First-principles data

| formula | case | theory | remark | C 1s binding energy (referenced to the Fermi level, calibrated to one measured line) [eV] |
|---|---|---|---|---|
| clean (110) surface of tungsten | C atom (in C4H12N2Ti; bonded to 3 H and N; one of 4 alike) of the adsorbed product of the step Ti(NMe2)3* → Ti(NMe2)2* + NMe2* (earlier: Ti(NMe2)4 dissociates at its bond to NMe2), at a coverage of 0.88/nm² | RPBE ΔSCF on r2SCAN+rVV10 geometries | its lab check passed, but had no case like this; the product may have lower forms | 285.46 |